DFT results

The (100) surface of NbW3Mo2 (Imma) was studied in DFT-r2SCAN, where its surface energy γ equals 3.2 J/m².

Within DFT-r2SCAN, the (170) surface of SrPdIn2 (Cmcm) is found to have a surface energy γ of 0.7 J/m².

Within r²SCAN+rVV10, the (310) face of ordered Mg₀.₇₅Cd₀.₂₅Se (P-43m) (remark: perhaps lowered by a distortion) is found to have a surface energy γ of 0.8 J/m².

The (101) face of BeSiAsP (I2₁2₁2₁) was studied in DFT-r2SCAN, where its surface energy γ equals 1.2 J/m².

The (110) face of GaAg₂Te₃ (Cc) was studied in r²SCAN+rVV10, where its surface energy γ equals 0.4 J/m².

Within DFT-r2SCAN, the (211) face of Pb₃SiO₈ (Immm) (alternative termination) is found to have a surface energy γ of 0.8 J/m².

The (01-15) face of Ti₈C₂N₃ (R-3m) was studied in DFT-r2SCAN, where its surface energy γ equals 2.6 J/m².

Within DFT-r2SCAN, the (1-10) face of K₅Li₃Ti₈O₄₀As₈ (P1) (remark: may be polar) is found to have a surface energy γ of 1.0 J/m².

Within DFT-r2SCAN, the (11-21) face of langasite-type TaGa₃Ba₃Si₂O₁₄ is found to have a surface energy γ of 1.1 J/m².

The (211) face of GaTa₄Si (I422) was studied in DFT-r2SCAN, where its surface energy γ equals 2.6 J/m².

Within DFT-r2SCAN, the (10-1) surface of Ba2Mg3F10 (C2/m) is found to have a surface energy γ of 0.7 J/m².

The (130) face of ZnTi₂N (Cmcm) was studied in DFT-r2SCAN, where its surface energy γ equals 2.0 J/m².